Crystal; System; Method; Remark; Stable charge with the Fermi level at the VBM of Si [e]; Stable charge with the Fermi level at the CBM of Si [e]
O-vacancy center plus extra F in the near-interface region of the Si4O5N2/Si(001) structure; z = 4.7 Å into amorphous Si4O5N2, with z = 0 at interface 1; HSE06; "one site in one model; shallow levels aren't counted; its depth differs with its charge"; 1; 0.00